{"compound": "diamond cubic Si", "space_group": "Fd-3m", "system": "complex of a substitutional Sb atom and a substitutional Zn atom, charge 0, spin 1/2, about Cs symmetry, nucleus: Si with 4 Si at 2.35 to 2.36 Å, 3.79 Å from the atom with the most spin, mean of 2 alike, the lower in isotropic coupling's size of 2 such", "method": "HSE06 hybrid DFT", "remark": "probably depends on the cell's size", "net spin on the atom (in its Voronoi cell) [electrons]": 0.015, "net s spin on the atom (in its PAW sphere) [electrons]": 0.001, "net p spin on the atom (in its PAW sphere) [electrons]": 0.007}